Simulation summary

We ran r²SCAN on AgGa6Sn (space group P-1, No. 2) and found that its g(E_F) is 0.36 per eV per atom.

When TaSe4 (space group P4/mcc, No. 124) is calculated with r²SCAN, the g(E_F) is 0.24 per eV per atom.